DFT results

VNp3Rb3S8 [R-3m] by r²SCAN+rVV10 -> μ_V 2.27 μ_B
EuO [Fm-3m] by r²SCAN -> ε′(633 nm) 0.49, absorptive part ε2 of the complex permittivity for 633 nm light 5.5
CuPt5 [C2/m] by r²SCAN -> Fermi-level density of states g(EF) in the presence of SOC 1.08 per eV per atom, SOC-corrected cohesive energy 5.01 eV/atom
PaCeSr2As4 [P2/m] by HSE06 -> computed min. direct gap 0.76 eV
Pb4PoS3 [Amm2] by r²SCAN+rVV10 -> me*[010] 0.15 m_e, electron effective mass along c 0.24 m_e, electron mass parallel to the a-axis 0.31 m_e
ZnV2Ti2 [I4/mmm] by r²SCAN -> size of the V NMR quadrupolar coupling CQ 2.59 MHz, highest-frequency V NQR line 0.552 MHz, electric field gradient Vzz at Zn -1.42 ×10²¹ V/m², EFG asymmetry parameter η at the Zn site 0.23, size of the Zn NMR quadrupolar coupling CQ 4.19 MHz, highest-frequency Zn NQR line 1.24 MHz
Cr3Cu2GeS8 [R-3m] by r²SCAN -> stiffness coefficient c11 149 GPa, stiffness coefficient c12 67.6 GPa, stiffness coefficient c13 65.9 GPa, stiffness coefficient c33 167 GPa, stiffness coefficient c44 42.1 GPa, stiffness coefficient c14 4.2 GPa
TlIn4Br5 [Immm] by r²SCAN+rVV10 -> mean Tl Bader volume 32.6 Å³, mean In Bader volume 31.5 Å³, mean Br Bader volume 38.9 Å³